Computed values

When a free-standing 0.73 nm thick (100) film of OsSi (space group Pm-3m) (5 atomic layers, both faces Si-terminated, 300 K, current along [011]) is calculated with PBEsol on rescaled r2SCAN geometries (remark: not checked against measurements; a lower magnetic state may have been missed; functionals differ widely on its moments), the width-normalized ballistic conductance at ΔE$_F$ = -0.2 eV is 9.79 G₀/nm, the width-normalized ballistic conductance at ΔE$_F$ = -0.1 eV is 10.1 G₀/nm, the width-normalized ballistic conductance at ΔE$_F$ = +0.1 eV is 7.70 G₀/nm and the width-normalized ballistic conductance at ΔE$_F$ = +0.2 eV is 7.74 G₀/nm.

We ran r2SCAN on r2SCAN+rVV10 geometries on a substrate-free ZrO$_2$ film 6 cation layers thick, cut parallel to the (001) plane of the monoclinic P21/c crystal (2×1 in-plane supercell, bare slab, 1 Ta replacing Zr plus 1 N replacing O in a 54 Å² cell, dopants one cation layer below the surface) (remark: the same calculation in r2SCAN+rVV10 missed its lab check) and found that its segregation energy from the film center, negative if favorable is -0.226 eV per Ta.